With ωB97M-V//ωB97X-D3(BJ), we obtain for gaseous Au(C2H4) (name: (ethylene)gold) a gold 6s content of the orbital containing the added electron in the fragmented negative ion of 99 % and a root-mean-square radius of the orbital occupied by the excess electron in the dissociated anion of 2.0 Å.